Calculated properties

DFT-PBEsol run on Al2CuRh (space group P4/mmm), (001) plane strained biaxially by +1% finished: wavenumber of the lowest-lying optical phonon at the Brillouin zone centre (negative if imaginary) = 129.8 1/cm
DFT-PBEsol run on NaLiBi2O6 (space group R32) finished: formation enthalpy = -1.21 eV per atom
DFT-PBEsol run on TiHfSr2O6 (space group P4/mmm), (100) plane strained biaxially by -0.5% finished: conduction-band effective mass = 0.61 m0
rSCAN run on GeSb2Te4, sheet, +4% uniaxial strain along a shortest lattice vector, other dimensions held (remark: doubtful) finished: valence band maximum below the vacuum level = 4.87 eV
PBE+U run on TaCrTlO6 (space group Ima2) finished: cell volume per atom = 16.1 Å³ per atom
DFT-PBEsol run on LiAc4HgGe2 (space group R-3m) finished: near-Fermi-level density of states (DOS, window half-width ≈ 0.2 eV) = 0.913 states/eV per atom
HSE06@PBE run on nordenskiöldine (CaB2SnO6), (10-10) plane strained biaxially by -1.5% finished: theoretical band gap Eg = 5.56 eV
DFT-PBE run on Ga2In2Se3Te (space group Cm), (100) plane strained biaxially by +1% finished: theoretical min. direct gap = 0.203 eV
DFT (r2SCAN) run on MoWTaN3 (space group P3m1) finished: near-Fermi-level density of states (DOS, window half-width ≈ 0.2 eV) = 0.483 states/eV per atom
WC run on PtFe6Ge (space group P4/mmm), [001] axis strained uniaxially by -0.8% finished: theoretical band gap Eg = 0.00 eV
r2SCAN+D3(BJ)-ATM run on Na3AuI4 (space group R-3m) finished: formation enthalpy = -1.22 eV per atom
DFT-PBE run on stishovite (SiO2) (space group P42/mnm) (remark: doubtful) finished: energy relative to the P1 phase = 155.2 meV atom⁻¹
DFT (LDA) run on Mo2ZrO8, two-dimensional crystal, under an in-plane biaxial strain of +2% finished: EA = 5.78 eV
GFN1-xTB (tight binding) run on Mo6NaSe8 (space group R-3), (10-10) plane strained biaxially by +2% finished: near-Fermi-level density of states (DOS, window half-width ≈ 0.4 eV) = 0.909 states/eV per atom, energy relative to the unstrained structure = 5.088 meV atom⁻¹, mean in-plane stress σ∥ (positive = tensile) = 1.921 GPa
PW91 run on simple cubic Bi finished: near-Fermi-level density of states (DOS, window half-width ≈ 0.2 eV) = 0.557 states/eV per atom, ⟨vF⟩ = 16.72 10⁵ m/s
MACE-MPA-0+D3(BJ) (machine-learned potential) run on Mg2CaSb2 (space group P-3m1), constrained to the CaMg2Bi2 lattice finished: bulk modulus = 35 GPa
PET-OMAD-S (machine-learned potential) run on Pb2CGe (space group P-4m2) finished: formation enthalpy = 1.02 eV per atom
MACE-MPA-0 (machine-learned potential) run on FeSe, two-dimensional crystal, -1% uniaxial strain along the shortest lattice vector finished: energy relative to the unstrained structure = 0.249 meV atom⁻¹, in-plane uniaxial stress (+ tensile, − compressive) = -0.238 N/m
DFT (r2SCAN) run on Nb2RbO5 (space group Cmmm), (001) plane strained biaxially by -2.25% finished: distance from niobium to the furthest atom in its first coordination sphere = 2.127 angstrom, ε⊥ (normal to the (001) plane) = 0.471 %
DFT (r2SCAN) run on NbTiSi4 (space group F222) finished: near-Fermi-level density of states (DOS, window half-width ≈ 0.2 eV) = 0.246 states/eV per atom
PET-OMAD-S (machine-learned potential) run on Al2Ga3InN6 (space group Cm), (001) plane strained biaxially by +1% finished: cell volume per atom = 11.9 Å³ per atom
PET-MAD-S 1.6 (machine-learned potential) run on 2H-AlN, (0001) plane strained biaxially by -0.75% finished: energy relative to the unstrained structure = 1.587 meV atom⁻¹, mean in-plane stress σ∥ (positive = tensile) = -3.390 GPa
hybrid DFT (HSE06) run on K2Te (space group Fm-3m), at 3 GPa finished: theoretical min. direct gap = 3.347 eV
DFT-PBE run on hexagonal diamond Si, (10-10) plane strained biaxially by -1% (remark: doubtful: the gap is so narrow that the bands may be inverted) finished: hole effective mass (harmonic mean over directions) = 0.265 m0 [measured: unstrained Si (Fd-3m): hole mass = 0.54 m_e]